Calculated properties

formula  method  mean linear CTE at room temperature (r2SCAN+U, full QHA) [10⁻⁶/K]  percentage of the positive CTE contribution offset by negative-Grüneisen modes at room temperature (r2SCAN+U) [%]
A-site-ordered perovskite LaCu3Cr4O12  r2SCAN+U  6.1  0.00